First-principles data

trigonal Nb10Si7 [P-31m, #162] was studied in r2SCAN meta-GGA (remark: metallic, and in good metals electrons carry most of the heat), where its ratio of bulk modulus to shear modulus equals 1.73, its longitudinal wave velocity equals 7.14 km s⁻¹, its transverse sound velocity equals 4.08 km s⁻¹, its average elastic wave velocity vm equals 4.53 km s⁻¹, its Debye temperature equals 536 K and its κL,min equals 1.3 W m⁻¹ K⁻¹.
tetragonal Pd3MoTi4 [P4/mmm, #123] was studied in r2SCAN meta-GGA (remark: metallic, and in good metals electrons carry most of the heat), where its ratio of bulk modulus to shear modulus equals 4.79, its longitudinal wave velocity equals 5.09 km s⁻¹, its transverse sound velocity equals 2.06 km s⁻¹, its average elastic wave velocity vm equals 2.33 km s⁻¹, its Debye temperature equals 276 K and its κL,min equals 0.81 W m⁻¹ K⁻¹.
triclinic CuSeO4·5H2O [P-1, #2] was studied in r²SCAN+rVV10, where its ratio of bulk modulus to shear modulus equals 2.42, its longitudinal wave velocity equals 4.68 km s⁻¹, its transverse sound velocity equals 2.42 km s⁻¹, its average elastic wave velocity vm equals 2.71 km s⁻¹, its Debye temperature equals 392 K and its κL,min equals 1.3 W m⁻¹ K⁻¹.
trigonal La2PBr2 [P-3m1, #164] was studied in r²SCAN+rVV10 (remark: metallic, and in good metals electrons carry most of the heat), where its ratio of bulk modulus to shear modulus equals 1.87, its longitudinal wave velocity equals 3.22 km s⁻¹, its transverse sound velocity equals 1.80 km s⁻¹, its average elastic wave velocity vm equals 2.00 km s⁻¹, its Debye temperature equals 189 K and its κL,min equals 0.38 W m⁻¹ K⁻¹.